At the r²SCAN+SOC level, electron transport in Te$_{2}$Se (P6$_{3}$mc, #186) (remark: The undoped crystal's own electrons and holes change the coefficient by 10 μV/K or more up to 10¹⁹ per cm³ at 600 K and up to 10²⁰ at 900 K, and the second set's often at heavier doping and lower temperature too. Those values hang on the gap, and on giving electrons and holes the same relaxation time. r2SCAN usually makes a gap too narrow. HSE06 gives these bands a gap of 0.41 eV) shows a maximum PF/τ at room temperature of 7.2 ×10¹⁰ W/(m K² s), a maximum PF/τ at 600 K of 20 ×10¹⁰ W/(m K² s) and a maximum PF/τ at 900 K of 31 ×10¹⁰ W/(m K² s).
According to r²SCAN+SOC, electrons in GaAl2Te3 (C2/m) has a thermoelectric power (TEP) at 600 K with doping of 1e+18 per cubic centimetre of -640 uV/K, a thermoelectric power (TEP) at 600 K with doping of 1e+19 per cubic centimetre of -442 uV/K, a thermoelectric power (TEP) at 600 K with doping of 1e+20 per cubic centimetre of -251 uV/K and a thermoelectric power (TEP) at 600 K with doping of 1e+21 per cubic centimetre of -95 uV/K.
According to r2SCAN, marcasite FeTe2 (Pnnm) (at 300 K) has a cubic anharmonicity of the forces at classical thermal amplitudes as a percentage of the harmonic term of 12, a percent 4-phonon contribution to τ⁻¹ of heat-carrying phonons of 3 and a percentage contribution of tunneling to thermal conductivity of 0.00.
According to r2SCAN, the Mg-In compound MgIn (P4/mmm, #123) (remark: without LO-TO splitting) has a top zone-centre optical mode of 201 cm-1.